hydroxylated MgO(111), with 13.1 bridging OH per nm², band of the bend of OH bonded to three Mg and Mo (the lower in wavenumber of 2 such; one mode per cell) at the reacting site after the step O-H* + MoO2Cl2 → O-MoO2Cl* + HCl, simulation cell of 0.9 nm²
functional: r2SCAN+rVV10
remark: not checked against measurements; the product may have lower forms
IR band intensity per simulation cell (electric field along the surface normal): 0.0 km/mol

amorphous InGaZnO4 (a-InGaZnO4), O atom (bonded to 1 In, 2 Ga and 1 Zn; 2.90 Å from the defect) at an O vacancy holding one H (charge +1; as H on metal; the missing O was bonded to 2 Ga and 1 Zn; nearest metals Ga at 1.8 Å, Zn at 1.8 Å, Ga at 2.9 Å, Zn at 3.8 Å and Ga at 3.9 Å)
functional: HSE06 on r2SCAN geometries
remark: such values missed their lab check; a learned potential made the glass
oxygen-17 quadrupolar coupling C_Q: 3.35 MHz

AsH2(tBu) adsorbed on α-cristobalite SiO2(101) with 4.9 single silanols per nm², not dissociated, surface concentration 0.61E14 cm-2
functional: HSE06-D3//r2SCAN+rVV10
remark: the same calculation in r2SCAN+rVV10 missed its lab check
adsorbate binding energy E_b (more negative = stronger binding): -0.64 eV

otherwise clean AlN(10-10) surface, reaction NH2* → NH* + H* (decomposition of an adsorbed fragment; the group's H moves to a surface N atom that is three or more bonds from its site, and its N atom bonds to a surface Al atom that is two bonds from its site) at two bonded surface atoms (Al-NH2 and N-H), surface supercell of 1.23 nm²
functional: rev-vdW-DF2//r2SCAN+rVV10
remark: r2SCAN+rVV10 missed its lab check on barriers
energy barrier measured from an intermediate: 1.41 eV
activation energy for the back reaction: 0.73 eV

Si(100)-2×1 fully covered by H-Si-Si-H dimers, recoil ejection of Si from the surface, kick along the outward normal to the Si atom, which has 4 Si-Si bonds to the surface and lies 2.61 Å below the highest atom, 1.18 nm² cell at 0 K
functional: r2SCAN molecular dynamics
remark: this method missed its lab check on differences between elements' cohesive energies; it passes close to another atom; from the kinematics of one elastic head-on hit from behind, so not a sputtering threshold
minimum He projectile energy E_min for the threshold recoil: 27.6 eV
minimum Ne projectile energy E_min for the threshold recoil: 12.4 eV
minimum Ar projectile energy E_min for the threshold recoil: 12.4 eV
minimum Kr projectile energy E_min for the threshold recoil: 16.0 eV
minimum Xe projectile energy E_min for the threshold recoil: 20.7 eV
min. e-beam energy for threshold recoil: 136 keV

single I dopant replacing a host atom 2.3 Å under the Pt(111) surface
functional: r2SCAN+rVV10 on rescaled rev-vdW-DF2 geometries
remark: the same calculation in rev-vdW-DF2 missed its lab check on pure metals
I_Pt defect formation energy with chemical potentials fixed by gas-phase HI minus ½ H2 for I and the elemental solid for Pt: 1.77 eV
solute segregation energy (zero at the corresponding site 4.6 Å deep, negative where this site is more stable): -0.61 eV

the reaction HN(CH3)2* → N(CH3)2* + H* on N-terminated ε-TaN(10-11)
functional: harmonic transition-state theory on r2SCAN+rVV10//rev-vdW-DF2
remark: the same calculation in rev-vdW-DF2 missed its lab check on barriers
log10 of the forward rate coefficient in s⁻¹ at 200 °C: 5.6
log10 of the forward rate coefficient in s⁻¹ at 300 °C: 6.9
log10 of the forward rate coefficient in s⁻¹ at 400 °C: 7.8
log10 k_b (s⁻¹ per site, unit coverages) at 300 °C: -2.3
common logarithm of the reaction probability per molecule striking the surface from the gas at 300 °C: 0.0

a single Cu adatom at a B step (with a triangular microfacet), with Mg in every second site of its edge, of Cu(111)
functional: transition-state theory on RPBE with r2SCAN+rVV10's prefactor
remark: the same calculation in r2SCAN+rVV10 missed its lab check on barriers; the adatom is metastable, as it's lower once it enters or rearranges the surface; the added element's arrangement is assumed
terrace hopping rate per path at 25 °C: 7.4e+10 s⁻¹

layer of CHC adsorbed on the silicon/titanium-terminated (131) face of TiSi2 in the C54 structure (indexed with a < b < c), A = 1.11 nm²
functional: r2SCAN+rVV10//rev-vdW-DF2
remark: not checked against measurements; the surface itself rearranges
average formation energy per adsorbate at a coverage of 6.3 nm⁻², relative to gas-phase CH4 and H2: 3.33 eV
average formation energy per adsorbate at a coverage of 8.1 nm⁻², relative to gas-phase CH4 and H2: 3.61 eV
average formation energy per adsorbate at a coverage of 9.0 nm⁻², relative to gas-phase CH4 and H2: 3.75 eV

H2(ads) → 2 H(ads) on Mo(110)
functional: harmonic transition-state theory on RPBE//rev-vdW-DF2
remark: it probably has a faster way to split
log10 of the forward rate coefficient in s⁻¹ at 200 °C: 12.9
log10 of the forward rate coefficient in s⁻¹ at 300 °C: 12.9
log10 of the forward rate coefficient in s⁻¹ at 400 °C: 12.9
log10 k_b (s⁻¹ per site, unit coverages) at 300 °C: 5.2
common logarithm of the reaction probability per molecule striking the surface from the gas at 300 °C: -0.3

elementary step CH3CHO* → CH3CO* + H* at the Al/Rh-terminated (110) surface of RhAl
functional: harmonic transition-state theory on rev-vdW-DF2
remark: this method missed its lab check on barriers
log10 of the forward rate coefficient in s⁻¹ at 200 °C: 10.3
log10 of the forward rate coefficient in s⁻¹ at 300 °C: 10.9
log10 of the forward rate coefficient in s⁻¹ at 400 °C: 11.3
log10 k_b (s⁻¹ per site, unit coverages) at 300 °C: 4.8
common logarithm of the reaction probability per molecule striking the surface from the gas at 300 °C: 0.0

amorphous InZnO_x (In/Zn = 2/1), O atom (bonded to 4 In; 2.47 Å from the defect) at interstitial H (charge +1; as a hydroxyl; nearest metals In at 2.4 Å, In at 2.7 Å, In at 2.8 Å, In at 2.9 Å and In at 3.3 Å)
functional: DFT (r2SCAN)
remark: such values missed their lab check; a learned potential made the glass; the sign means little, as η is near 1
oxygen-17 quadrupolar coupling C_Q: 1.81 MHz
quadrupolar asymmetry: 0.93

splitting of AlH2(CH2CHCH2)* into AlH2* + CH2CHCH2* on the mixed aluminum/nickel-terminated NiAl(110) surface
functional: RPBE//rev-vdW-DF2
remark: this method puts whole depositions too far uphill
reaction energy for separately adsorbed reactants and products: 0.51 eV

amorphous HfO2 with 6.7 OH per nm², reaction OH* + PhPO3H2 → C6H6O3P* + H2O (with further changes of bonds; PhPO3H2 = phenylphosphonic acid), 1.19 nm² cell, gas at 10 Pa
functional: transition-state theory on ωB97M-V//r2SCAN+rVV10
remark: r2SCAN+rVV10 missed its lab check on sticking probabilities; one patch of a glass that a learned potential made; with estimated vibrations
Arrhenius activation energy of the reaction from the adsorbed state at 250 °C: 0.15 eV
log10(k/s⁻¹) from the adsorbed state at 250 °C: 11.0
log10(k_rev/s⁻¹) at 250 °C: 12.8
log10 of the reaction probability at 250 °C: 0.0

pristine Ru(0001), C atom (in C2H6Pt; bonded to 3 H and Pt; one of 2 alike) of reacted Pt(MeCp)Me3 (split into C2H6Pt (on Ru), C6H7 (on Ru) and CH3 (on Ru)), coverage = 0.99/nm2
functional: PBEsol ΔSCF on r2SCAN+rVV10 geometries
remark: its lab check passed, but had no case like this; other products may be lower
C 1s core-electron binding energy (CEBE) from E_F on a scale anchored to one measured line: 283.39 eV

hydroxylated α-Al2O3(0001) (15.3 bridging OH/nm²), band of the O-H stretch of OH bonded to two Al (the higher in wavenumber of 2 such; 3 modes per cell) at the reacting site before the step O-H* + SiMe3Cl → O-SiMe3* + HCl, simulation cell of 1.4 nm²
functional: r2SCAN+rVV10
remark: such values missed their lab check in r2SCAN+rVV10
harmonic band position averaged over modes with intensities as weights: 3865 cm^-1
anharmonic frequency (Morse estimate): 3678 cm^-1
ν̃_harm with H replaced by ²H: 2813 cm^-1

monoclinic ZrO2(-111) ALD starting surface with 4.5 bridging hydroxyls (OH) per nm², reaction O-H* + TiCl4 → O-TiCl3* + HCl (first ligand exchange), surface supercell of 1.33 nm²
functional: r2SCAN+rVV10
interatomic distance of the newly created Ti-O bond in the reaction product: 1.70 Å

gas-phase reaction WHBr5 → WBr4 + HBr
functional: CCSD(T)//PBE0-D3(BJ)
remark: not checked against measurements
enthalpy of reaction at 298 K: -18.8 kJ mol⁻¹

reaction MoH2Cp2* → MoH2(Cp)* + (Cp)* on Mo/N-terminated β-Mo2N(001)
functional: RPBE//rev-vdW-DF2
remark: it probably has a faster way to split
barrier height from the adsorbed reactant to the transition state: 0.01 eV
transition-state energy referenced to the vapour-phase reactant: -1.31 eV

MoO2Cl2/Ge(100)-(2×1)-H (one H bonded to each dimer atom), not dissociated, surface concentration 0.78E14 cm-2
functional: r2SCAN+rVV10
remark: at best metastable, as a reacted form is lower in r2SCAN+rVV10
q_ads (Bader, net): -0.09 e
ΔE_vac on adsorption: 0.10 eV

hydrogen interstitial (H_i) in a-In-Ga-Zn-O with In:Ga:Zn = 5:1:6, charge state q = -1, hydroxyl with r(O–Zn) = 1.99, 2.08 Å, r(O–In) = 2.35 Å and r(H···O) = 2.73 Å to the next O
functional: DFT (r2SCAN)
remark: a learned potential made the glass; this method's wavenumbers just missed their lab check
harmonic O–H stretch wavenumber: 3675 cm^-1
O–H bond length: 0.971 Å
Bader charge of H: 0.58 e

gaseous Mg(OEt)2, name: diethoxomagnesium
functional: binary-encounter-Bethe (BEB) theory on Hartree-Fock orbitals with an ωB97M-V threshold
remark: not checked against measurements
σ_ion (total, electron impact, 10 eV): 0.139 Å²
σ_ion (total, electron impact, 12 eV): 0.785 Å²
σ_ion (total, electron impact, 15 eV): 2.21 Å²
σ_ion (total, electron impact, 20 eV): 5.74 Å²
σ_ion (total, electron impact, 30 eV): 11.1 Å²
σ_ion (total, electron impact, 50 eV): 15.7 Å²

the reaction CO2* → CO* + O* on Rh(211)
functional: rev-vdW-DF2
remark: this method missed its lab check
barrier height from the adsorbed reactant to the transition state: 0.61 eV
transition-state energy referenced to the vapour-phase reactant: -0.08 eV

CuAl2-type dimolybdenum boride, r2SCAN lattice parameters and atomic positions
functional: r2SCAN+SOC
remark: the lattice has imaginary phonons at 295 K in one or more functionals
specific Sharvin conductance, (001) plane: 1.02 ×10¹⁵ S/m²
specific Sharvin conductance, (100) plane: 0.835 ×10¹⁵ S/m²
specific Sharvin conductance, (110) plane: 0.880 ×10¹⁵ S/m²
specific Sharvin conductance, (101) plane: 0.966 ×10¹⁵ S/m²
specific Sharvin conductance, (111) plane: 0.960 ×10¹⁵ S/m²